First-principles data

We ran r2SCAN+rVV10 on bcc tungsten(110) deposited on zirconium nitride (100), lattice match 2 and found that its work of separation is 3.20 J/m², its shortest distance across is 2.31 Å and its contact potential is 2.79 eV.

When hexagonal carbon(0001) on top of tin dioxide (110), lattice match 2 is calculated with r2SCAN+rVV10 with HSE06 band edges (remark: this method failed a lab check: a barrier's change between two metals on one substrate), the electron barrier is -0.155 eV and the hole barrier is 3.01 eV.

We ran a dielectric-dependent hybrid + spin-orbit coupling on the interface of Ca0.5Pb0.5Zr0.75Sn0.25O3 with strontium stannate, pseudomorphic on BaSnO3(001) and found that its hole barrier from the first layer into the second is 1.39 eV, its calculated first layer's gap is 4.45 eV and its calculated second layer's gap is 3.93 eV.

We ran r2SCAN+rVV10 with HSE06 band edges on I4/mcm Nb5Si3(110) on Fm-3m BaTe(100), fit 2 (remark: this method failed a lab check: a barrier's change between two metals on one substrate) and found that its electron barrier is -0.0147 eV and its hole barrier is 2.06 eV.